With PBE, we obtain for MgSnN2 (P3m1) a volume per atom of 14.4 Å³ per atom.